With PET-OMAD-S (machine-learned potential), we obtain for TaNbC2 (space group P-6, hexagonal) an arithmetic mean of the Voigt and Reuss shear moduli of 120.7 GPa, a Hill-averaged Young's modulus of 314.6 GPa, an elastic stiffness c11 of 397.9 GPa, an elastic stiffness c12 of 216.6 GPa, an elastic stiffness c13 of 148.7 GPa and an elastic stiffness c33 of 586.9 GPa. With DFT (PBE), we obtain for NbW2IrO8 (space group Cmmm) an E_f of -1.81 eV per atom. With r2SCAN meta-GGA, we obtain for ZrSi3O8 (space group R3m) a calculated smallest valence-to-conduction band gap at the same k-point of 5.040 eV. With DFT (PBE), we obtain for SbBO3 (space group P21/m, monoclinic) a minimum optical phonon frequency ω_min at the Γ point (imaginary modes negative) of -98.52 cm^-1. Calculations on In2Al5Sb7 (space group I-4m2, tetragonal) with HSE06 hybrid DFT yield a calculated smallest valence-to-conduction band gap at the same k-point of 1.662 eV. Calculations on Rb5CuSe3 (space group P-62m, hexagonal) with r²SCAN+D3(BJ) (remark: doubtful: it includes the strain energy of another functional's geometry) yield an E_f of -0.99 eV per atom. Calculations on HfSiO4 (space group P-6m2, hexagonal) (+2% biaxial strain in the (10-10) plane) with DFT (PBEsol) yield an E_strained − E_unstrained of 6.550 meV/atom and an average in-plane stress (σxx + σyy)/2 (tensile > 0) of 2.328 GPa. Calculations on TaWC2 (space group C2/m, monoclinic) with AM05 yield an electronic DOS in a window of about ±0.2 eV centered on the Fermi energy of 0.342 states/eV per atom.